| crystal | system | functional | remark | χ (bulk CBM, P⁺ surface) [eV] | EA (bulk band edge, negative polar face) [eV] |
|---|---|---|---|---|---|
| free-standing (001) slab of polar orthorhombic (Pca21) HfO₂ with 6 cation layers | polar axis along c, 1×2 supercell, 1 O²⁻ transferred from the negative to the positive surface per 52 Å² | r2SCAN+rVV10 | not checked against measurements; the k-mesh can miss a band edge | 2.64 | 3.16 |